Al$_{3}$GaIn$_{2}$P$_{6}$ (#157) was studied in GFN1-xTB (tight binding), where its bulk modulus B$_{0}$ equals 70 GPa.